Calculated properties

Crystal, Space group, Theory, ε2^inter(3 eV), ε2^inter(5 eV)
Co3Ir, "I4/mmm, #139", r2SCAN meta-GGA, 20, 6.2